DFT results

formula	case	method	remark	core-level C 1s binding-energy shift (relative to C bonded to 3 H and O in gaseous SiMe3(OMe)) [eV]
α-cristobalite SiO2(101) with 4.9 Q³ silanols/nm²	C atom (in a molecule with no bond to the surface; bonded to 3 H and O) of intact adsorbed SiMe3(OMe), 0.61 nm⁻² coverage	PBEsol ΔSCF on r2SCAN+rVV10 geometries	not checked against measurements	-0.11